At the transition-state theory on optB88-vdW//r²SCAN+rVV10 level, the reaction [C4H7O]* + MoF6 → F* + [C4H7O]MoF5* at a full inhibitor layer of butanal (bound by butanal → C4H7O* + ½ H2; 4.0 per nm²) on clean tungsten (110) surface (1.48 nm² cell, gas at 10 Pa) (remark: not checked against measurements; from a constrained structure, not a true saddle; the adsorbed precursor is ionized, so this holds only at about one per cell; the product can fall back, so it assumes a further step that takes 1 s; the top may be a constrained point on the way into the layer; with estimated vibrations) shows a log10 of the site-normalised net rate (s⁻¹) at 250 °C, parallel reactions not considered of -0.3, a log10 of the site-normalised net rate (s⁻¹) at 400 °C, parallel reactions not considered of -3.0 and a log10 of the site-normalised net rate (s⁻¹) at 550 °C, parallel reactions not considered of -4.8.

According to transition-state theory on r²SCAN+rVV10, tricarbonyl(trimethylenemethane)ruthenium adsorbed on a full inhibitor layer of (3-aminopropyl)triethoxysilane (bound by APTES + H* → SiC7H18NO2* + C2H6O; 0.7 per nm²) on SiOCH, modeled as methylated amorphous SiO2 with 2.8 Si-CH3 and 1.4 OH per nm² (1.45 nm² cell) (remark: not checked against measurements; one patch of a glass that a learned potential made; the slab may have a lower form; with estimated vibrations) has an Arrhenius activation energy E_a,des for desorption of the intact molecule, T = 250 °C of 0.54 eV, a log₁₀ of the Arrhenius prefactor for desorption of the intact molecule, in s⁻¹, at 250 °C of 17.6, a log10 of the molecular desorption rate constant in s⁻¹ at 150 °C of 11.0 and a log10 of the molecular desorption rate constant in s⁻¹ at 250 °C of 12.3.

According to rev-vdW-DF2//r²SCAN+rVV10, bis(ethylcyclopentadienyl)ruthenium adsorbed on a full inhibitor layer of 1-hexene (bound by BuCHCH2 → C6H11* + ½ H2; 2.7 per nm²) on bare Cu(111) (1.48 nm² cell) (remark: not checked against measurements) has an E_ads of the molecule (negative = bound) of -0.77 eV.

According to transition-state theory on r²SCAN+rVV10, MoO2Cl2 adsorbed on a full inhibitor layer of bis(dimethylamino)dimethylsilane (bound by SiMe2(NMe2)2 → SiC4H12N* + C2H6N*; 1.3 per nm²) on pristine cubic TaN(100), distorted (1.54 nm² cell) (remark: not checked against measurements; its electronic state is in doubt; the ideal slab's distortion is peculiar to this cell; with estimated vibrations) has an Arrhenius activation energy E_a,des for desorption of the intact molecule, T = 400 °C of 5.34 eV, a log₁₀ of the Arrhenius prefactor for desorption of the intact molecule, in s⁻¹, at 400 °C of 19.8, a log10 of the molecular desorption rate constant in s⁻¹ at 250 °C of -31.7, a log10 of the molecular desorption rate constant in s⁻¹ at 400 °C of -20.2 and a log10 of the molecular desorption rate constant in s⁻¹ at 550 °C of -13.0.

According to transition-state theory on optB88-vdW//r²SCAN+rVV10, tris(acetylacetonato)ruthenium adsorbed on amorphous HfO2 surface bearing 6.7 OH groups per nm² (2.39 nm² cell) (remark: not checked against measurements; one patch of a glass that a learned potential made) has an Arrhenius activation energy E_a,des for desorption of the intact molecule, T = 250 °C of 1.58 eV, a log10 of the molecular desorption rate constant in s⁻¹ at 150 °C of 2.1, a log10 of the molecular desorption rate constant in s⁻¹ at 250 °C of 5.7, a log10 of the molecular desorption rate constant in s⁻¹ at 350 °C of 8.1 and a log10 of the molecular desorption rate constant in s⁻¹ at 450 °C of 9.9.

At the optB88-vdW//r²SCAN+rVV10 level, the reaction MoO2Cl2 → MoO2Cl* + Cl* at a full inhibitor layer of methanethiol (bound by MeSH → CH3S* + ½ H2; 6.2 per nm²) on pristine TiN(100) (1.78 nm² cell) (remark: not checked against measurements; a product has no bond to the surface, and might desorb; other bonds change too) shows an adsorbed-product state energy with respect to the isolated reactants of -0.85 eV.

According to r²SCAN+rVV10, tetrakis(ethylmethylamido)hafnium adsorbed on (2×1) oxygen-covered Mo(110) surface (½ ML in threefold sites) (1.12 nm² cell) (remark: crowded by its periodic images) has a shortest Hf–O distance between the molecule and the surface (Hf in the molecule, O in the surface) of 2.18 Å, a shortest Hf–Mo distance between the molecule and the surface (Hf in the molecule, Mo in the surface) of 3.15 Å, a shortest N–Mo distance between the molecule and the surface (N in the molecule, Mo in the surface) of 2.34 Å, a relative lengthening of the molecule's most elongated Hf-N bond upon adsorption of 16 % and a Bader net charge of the adsorbate of 0.27 e.

At the transition-state theory on r²SCAN+rVV10 level, RuO4 adsorbed on a full inhibitor layer of benzenethiol (bound by PhSH → C6H5S* + ½ H2; 1.9 per nm²), less one molecule per cell, on clean ruthenium (0001) surface (1.57 nm² cell) (remark: not checked against measurements; with estimated vibrations) shows an Arrhenius activation energy E_a,des for desorption of the intact molecule, T = 250 °C of 4.59 eV, a log₁₀ of the Arrhenius prefactor for desorption of the intact molecule, in s⁻¹, at 250 °C of 17.7, a log10 of the molecular desorption rate constant in s⁻¹ at 150 °C of -37.0, a log10 of the molecular desorption rate constant in s⁻¹ at 250 °C of -26.5 and a log10 of the molecular desorption rate constant in s⁻¹ at 350 °C of -19.4.

According to transition-state theory on HSE06-D3(BJ)//r²SCAN+rVV10, the reaction [C2H5O]* + MoO2Cl2 → Cl* + [C2H5O]MoO2Cl at a full inhibitor layer of ethanol (bound by EtOH + OH* → C2H5O* + H2O; 3.4 per nm²), less one molecule per cell, on amorphous MoO3 with 4.1 OH per nm² (a model of molybdenum's native oxide) (1.46 nm² cell, gas at 10 Pa) (remark: not checked against measurements; in the adsorbed product the ligand only bridges to the surface; one patch of a glass that a learned potential made; with estimated vibrations) has an Arrhenius activation energy of the gaseous product's desorption step, 400 °C of 0.86 eV and a log10 of the desorption rate constant of the gaseous product in s⁻¹ at 400 °C of 12.9.

At the r²SCAN+rVV10 level, the reaction Ru(EtCp)2 → C14H17Ru* + H* (by C-H scission; Ru(EtCp)2 = bis(ethylcyclopentadienyl)ruthenium) on clean rhodium (111) surface (0.99 nm² cell) (remark: this method missed its lab check on barriers; a higher saddle may lie on the way; crowded by its periodic images; r2SCAN+rVV10's magnetism here may be an artefact; the adsorbed molecule has a nearly broken bond) shows an E_a from the adsorbed state of 0.78 eV.